Computed values

1. Au₂SnIn (#225): r2SCAN enthalpy of formation 0.00 eV atom⁻¹